Simulation summary

vdW-DF2 run on XeF2 adsorbate on the clean (111) surface of rhodium, coverage 1.01 per nm², reacted: split into Xe (on Rh) and 2 × F (on Rh), 2 Xe-F bonds opened finished: shortest F(adsorbate)-Rh(surface) bond length = 2.28 angstrom